Computed values

Compound & Symmetry & System & Functional & Remark & Result \\
\hline
Zr$_{4}$RhGe(100) & #97 & film thickness 6.5 Å & r²SCAN & - & electronic DOS in a window of about ±0.2 eV centered on the Fermi energy 1.024 states/eV per atom \\
MnRuCoSn(110) & #216 & film thickness 6.4 Å & PBEsol & - & net magnetic moment μ 0.99 μ_B/atom \\
CeSF & P4/nmm & - & MS-PBEl & - & net magnetic moment μ 0.33 μ_B/atom \\
SrAlInGe2O8 & P3 & - & rev-vdW-DF2 & doubtful & hole effective mass m$_{h}$* harmonically averaged over directions 6.344 m0 \\
ordered Zr$_{0.25}$Ti$_{0.75}$Ni$_{2}$ & #71 & - & r²SCAN & - & V/N 12.7 A^3/atom \\
RhSbS$_{3}$ & - & Ni-on-Rh substitution in a sheet, sublattice concentration 1/8 & r2SCAN+rVV10 & - & work function 5.36 eV \\
Nb4VC2N3 & Amm2 & - & r²SCAN & - & electronic DOS in a window of about ±0.4 eV centered on the Fermi energy 0.493 states/eV per atom \\
TaNi$_{3}$(0001) & #194 & film thickness 8.5 Å & HSE06 & - & work function 4.80 eV \\